Simulation summary

HfSnO4 (No. 47) by HSE06 hybrid DFT => calculated largest gap near E_F 3.840 eV, calculated energy gap between occupied and unoccupied states 3.840 eV
CrMnSe4 (No. 10), isolated sheet, 2 layers by r2SCAN+rVV10 => mean density of states in a window of roughly ±0.2 eV centred on E_F 0.332 states/eV per atom, spin polarisation near the Fermi level 54.45 %, maximum local spin moment 3.313 μB